Simulation summary

We ran RS-DDH on orthorhombic CdBaF4 [Cmcm, #63] and found that its theoretical direct gap Eg,dir is 8.236 eV.
When monoclinic ZrCu2Na2Se4 [C2/m, #12] is calculated with SCAN0, the theoretical direct gap Eg,dir is 1.253 eV.
When tetragonal Al2ScN3 [I-4m2, #119] (pressure: 2.5 GPa) is calculated with HSE06, the theoretical direct gap Eg,dir is 3.635 eV.
When HfS2 [R-3m] is calculated with LDA, the theoretical direct gap Eg,dir is 1.806 eV.
Experiment gives GaAs (sphalerite, F-43m) a band gap of 1.43 eV (at Γ). We ran MS-B86bl on 2H-gallium monoarsenide and found that its theoretical direct gap Eg,dir is 0.518 eV.
We ran PBEsol on monoclinic PbSiO4 [P2/c, #13] (remark: doubtful: two programs disagree under PBEsol) and found that its theoretical direct gap Eg,dir is 0.786 eV.
Experimentally, unstrained InN (zincblende, F-43m) has a band gap of 0.61 eV (direct). When InN [F-43m] (+1.6% biaxial strain in the (001) plane, other dimensions held) is calculated with HSE06, the theoretical direct gap Eg,dir is 0.384 eV.
We ran LDA on orthorhombic Li2KF3 [Immm, #71] and found that its theoretical direct gap Eg,dir is 6.901 eV.